According to r2SCAN on r2SCAN+rVV10 geometries, a surface Mo atom (bonded to 10 Mo, and to 2 F of the adsorbate; level with the adsorbate-free surface's top heavy atom; one of 4 alike) beside reacted SF6 (split into S (on Mo) and 6 × F (on Mo)) on bare Mo(110) (coverage 0.89 per nm²) (remark: other products may be lower) has an initial-state Bader charge of Mo (no core hole) of 0.37 e, an atoms-in-molecules (AIM) charge on Mo with the core vacancy present and its charge counted of -0.04 e and a highest minus lowest initial-state Mo 3d5/2 core-level shift (CLS) among like atoms of 0.07 eV.
According to r2SCAN on r2SCAN+rVV10 geometries, a Mo atom (in Cl2HMoOS; bonded to O, 2 Cl and S, and to O of the surface) of the adsorbed product of the step O-MoOCl3* + H2S → O-MoOCl2(SH)* + HCl (earlier: MoOCl4 binds at O-H and loses Cl as HCl) on (101)-oriented α-cristobalite SiO2 with a single-silanol surface concentration of 4.9 × 10¹⁴ cm⁻² (areal coverage of 0.61 per square nanometer) (remark: the product may have lower forms; less sure, as electrons probably drifted into a level that the hole pulls down) has an atoms-in-molecules (AIM) charge on Mo with the core vacancy present and its charge counted of 2.05 e and a number of electrons gained by the adsorbate on core-hole formation from Bader analysis, which overestimates the charge transfer of 0.36.
According to r2SCAN on r2SCAN+rVV10 geometries, a Mo atom (in C5MoO5; bonded to 5 C, and to 2 Cu of the surface) of the adsorbed product of the step Mo(CO)6 → Mo(CO)5* + CO* on pristine copper (111) substrate (areal coverage of 1.14 per square nanometer) (remark: the product may have lower forms) has an initial-state Bader charge of Mo (no core hole) of 1.27 e, an atoms-in-molecules (AIM) charge on Mo with the core vacancy present and its charge counted of 0.92 e and a number of electrons gained by the adsorbate on core-hole formation from Bader analysis, which overestimates the charge transfer of 0.87.
At the r²SCAN level, Mo_Al at the (110) APB in NiAl [Pm-3m, No. 221] (fault vector 1/2[1-11], slid laterally off the ideal configuration) shows a Bader charge of Mo at the site nearest the fault plane of 0.10 e, a nearest-neighbor distance of Mo on the site nearest the fault plane of 2.475 Å, a Bader charge of Mo far from the fault of 0.46 e, a dNN(Mo) far from the fault of 2.492 Å and a V_rel (far from the fault) of 4.6 Å³.
According to r²SCAN, an Mo-atom interstitial in amorphous SiCN:H film material with hydrogen concentration of 39 at.% (in the 0 charge state, mean over the most stable site of each cell) (remark: the glass is a bond-switching model) has a net atomic charge of Mo from Bader analysis of 0.90 e and a total magnetisation of 1 μ_B.
At the r2SCAN on r2SCAN+rVV10 geometries level, a Mo atom (in ClMoO2; bonded to 2 O and Cl, and to N and Ti of the surface) of the adsorbed product of the step MoO2Cl2 → MoO2Cl* + Cl* on clean (100) surface of TiN (areal coverage of 0.86 per square nanometer) (remark: the product may have lower forms) shows an initial-state Bader charge of Mo (no core hole) of 1.67 e, an atoms-in-molecules (AIM) charge on Mo with the core vacancy present and its charge counted of 1.32 e and a number of electrons gained by the adsorbate on core-hole formation from Bader analysis, which overestimates the charge transfer of 1.15.
According to r²SCAN, an Mo atom inserted into amorphous SiO2 (in the +2 charge state, mean over the most stable site of each cell) (remark: a learned potential made the glass) has a net atomic charge of Mo from Bader analysis of 1.49 e and a total magnetisation of 4 μ_B.
According to r²SCAN, an Mo atom inserted into amorphous Si4O5N2 (in the 0 charge state, mean over the most stable site of each cell) (remark: a learned potential made the glass) has a net atomic charge of Mo from Bader analysis of 0.89 e and a total magnetisation of 4 μ_B.
According to r²SCAN, an Mo atom inserted into amorphous Ru80P20 (initially placed in the largest voids and relaxed, averaged over sites) (remark: a learned potential made the glass) has an electrons lost by Mo at its resting site (Bader analysis) of 0.90 e, an atoms-in-molecules (AIM) volume of Mo at its stable site of 12.9 Å³, a local magnetic moment of Mo in the relaxed position of 0.0 μ_B and a shortest interatomic distance from Mo after relaxation of 2.49 Å.
According to r2SCAN on r2SCAN+rVV10 geometries, a Mo atom (in ClMoO2; bonded to 2 O and Cl, and to 2 O of the surface) of the adsorbed product of the step MoO2Cl2 → MoO2Cl* + Cl* on bare monoclinic HfO2(-111) (coverage 0.76 per nm²) (remark: the product may have lower forms) has an initial-state Bader charge of Mo (no core hole) of 2.60 e.
According to r²SCAN, one extra Mo atom in organosilicate glass (SiCOH) with a 1:1 methyl:Si ratio (charge state 0, averaged over cells) (remark: the glass is a bond-switching model) has a Bader charge of Mo at the start of migration of 1.02 e, a net spin moment at the initial site of the migration path of 4 μ_B, a d_min(Mo–X), X = any atom, migration initial state of 1.74 Å and an elastic strain energy of the glass network at the start of migration of 5.19 eV.
According to r²SCAN, an extra Mo atom in amorphous La2O3 (charge +3, mean over cells' lowest sites) (remark: a learned potential made the glass) has a net atomic charge of Mo from Bader analysis of 1.86 e and a total magnetisation of 3 μ_B.
According to r²SCAN, a Mo atom (bonded to 2 O at 2.11 to 2.19 Å and 7 Mo at 2.68 to 3.18 Å; in the electrode's outer plane) in a stack of amorphous Al2O3 between Mo(110) electrodes (remark: one small model of the interface; the stack has a lower, rebuilt form) has a ground-state atoms-in-molecules (AIM) charge on Mo of 0.47 e.
According to r2SCAN on r2SCAN+rVV10 geometries, a Mo atom (in Cl3H3MoN2; bonded to N and 3 Cl, and to N of the surface) of the adsorbed product of the step N-MoCl4* + N2H4 → N-MoCl3(NHNH2)* + HCl (earlier: MoCl5 binds at N-H and loses Cl as HCl) on β-Si3N4(0001) with 6.0 NH2 and 6.0 NH per nm² (coverage 0.67 per nm²) (remark: the product may have lower forms) has an initial-state Bader charge of Mo (no core hole) of 2.07 e, an atoms-in-molecules (AIM) charge on Mo with the core vacancy present and its charge counted of 1.77 e, an on-site spin magnetic moment μs of Mo (ground state, no core hole) of 0.91 μ_B, a local spin moment of Mo in the presence of the core hole of 0.86 μ_B and a number of electrons gained by the adsorbate on core-hole formation from Bader analysis, which overestimates the charge transfer of 0.53.
At the r²SCAN level, Mo_Re in Re [P63/mmc, No. 194] shows a q_Bader(Mo) of 0.62 e, a Mo magnetic moment of 0.0 μ_B, a relaxation volume ΔV_rel of 1.1 Å³ and a shortest Mo-Re interatomic distance of 2.76 Å.
According to r²SCAN, Mo on Pt's site at the top of the slip by 1/6[11-2] on (111) in Pt [Fm-3m] has a Bader charge of Mo at the site nearest the fault plane of 1.36 e, a nearest-neighbor distance of Mo on the site nearest the fault plane of 2.726 Å, a Bader charge of Mo far from the fault of 1.37 e, a dNN(Mo) far from the fault of 2.734 Å and a V_rel (far from the fault) of -0.3 Å³.
According to r2SCAN on r2SCAN+rVV10 geometries, a Mo atom (in Cl3MoO; bonded to O and 3 Cl, and to Si of the surface) of reacted MoOCl4 (split into Cl3MoO (on Ni and Si) and Cl (on Si)) on bare, unpassivated NiSi(010) (space group No. 62, Pnma setting, b shortest) (areal coverage of 0.89 per square nanometer) (remark: the thin slab distorts; the surface is metastable, as it has a lower form; other products may be lower) has an initial-state Bader charge of Mo (no core hole) of 1.47 e, an atoms-in-molecules (AIM) charge on Mo with the core vacancy present and its charge counted of 1.05 e and a number of electrons gained by the adsorbate on core-hole formation from Bader analysis, which overestimates the charge transfer of 1.23.
According to r²SCAN, an Mo atom inserted into amorphous Al2O3 (in the +1 charge state, mean over the most stable site of each cell) (remark: a learned potential made the glass) has a net atomic charge of Mo from Bader analysis of 0.82 e and a total magnetisation of 3.5 μ_B.
According to r²SCAN, Mo migration by the vacancy mechanism in ZrN [Fm-3m] (on Zr's site, paired with a vacancy of Zr) has a net atomic charge of Mo from Bader analysis, lowest-energy state of 1.14 e, a Mo magnetic moment in the lowest-energy configuration of 0.0 μ_B, a relaxation volume in the lowest-energy state of -7.0 Å³ and a d_min(Mo-N) in the lowest-energy configuration of 2.27 Å.
According to r2SCAN on r2SCAN+rVV10 geometries, a Mo atom (in ClMoO2; bonded to 2 O and Cl, and to Si of the surface) of the adsorbed product of the step Si-H* + MoO2Cl2 → Si-MoO2Cl* + HCl on Si(100)-(2×1):H with H–Si–Si–H dimers (areal coverage of 0.85 per square nanometer) (remark: the product may have lower forms) has an initial-state Bader charge of Mo (no core hole) of 2.00 e.
According to r²SCAN, Mo_i in NbC [Fm-3m, No. 225] has a q_Bader(Mo) of 0.76 e, a Mo magnetic moment of 0.0 μ_B, a relaxation volume ΔV_rel of 25.6 Å³, a shortest Mo-C interatomic distance of 1.98 Å and a shortest Mo-Nb interatomic distance of 2.22 Å.
According to r²SCAN, Mo_Al in CuAl2 [I4/mcm, No. 140] (theta phase, supercell of 96 atoms when defect-free) has a q_Bader(Mo) of -0.53 e, a shortest Mo-Al interatomic distance of 2.54 Å, an off-centre shift of molybdenum relative to its lattice site of 0.44 Å, a nearest-neighbour coordination of molybdenum of 9, a relaxation volume ΔV_rel of -2.0 Å³ and a lowest principal component of the defect's elastic dipole of -1.9 eV.
According to r²SCAN, amorphous SiBCN with 8% H and one added Mo atom (in the +2 charge state, mean over the most stable site of each cell) (remark: the glass is a bond-switching model; charge or spin leaves the guest in some cells; the guest binds to a flaw of the glass in some cells) has a net atomic charge of Mo from Bader analysis of 1.41 e and a total magnetisation of 2 μ_B.